Calculated properties

1. SnPtO4 in No. 12, isolated sheet, 2 monolayers: HSE06+D3 conduction-band effective mass 0.62 m₀
2. HgAlSCl in P3m1: r2SCAN+D3(BJ)-ATM (remark: doubtful: it relaxed to a cell whose proportions differ from the given one's by over 8%) conduction-band effective mass 0.34 m₀
3. RbKMgH4 in No. 107: r2SCAN+rVV10 conduction-band effective mass 0.47 m₀
4. Zr2HfSiO8 in No. 82: PBEsol (remark: doubtful: two programs disagree under PBEsol) conduction-band effective mass 2.57 m₀
5. Rh4BiP3S4 in No. 146: SCAN+rVV10 (remark: doubtful) conduction-band effective mass 0.56 m₀
6. AlMg2SbO6 in No. 146: HSE06 conduction-band effective mass 0.40 m₀
7. PbAt2 in No. 186, isolated sheet, 2 monolayers: SCAN conduction-band effective mass 0.19 m₀
8. Ga2AlAs3 in No. 9: HISS+SOC conduction-band effective mass 0.17 m₀
9. K4ThO4 in No. 12: PBEsol conduction-band effective mass 0.64 m₀
10. In3VO4 in No. 44: r2SCAN conduction-band effective mass 0.77 m₀
11. Ba4Bi2S in No. 12: TASK conduction-band effective mass 0.43 m₀
12. ordered CdTe0.75Se0.25 in No. 215: r2SCAN conduction-band effective mass 0.09 m₀
13. La3CuO6 in No. 10: r2SCAN+D3(BJ)-ATM (remark: doubtful) conduction-band effective mass 2.11 m₀
14. SiGeSb2Se6 in No. 146: TASK conduction-band effective mass 0.21 m₀
15. AgSCO3F3 in No. 148, isolated sheet, 1L: r2SCAN+D3(BJ) conduction-band effective mass 0.82 m₀
16. Rb3NbSeSTe2 in No. 8: HISS conduction-band effective mass 0.99 m₀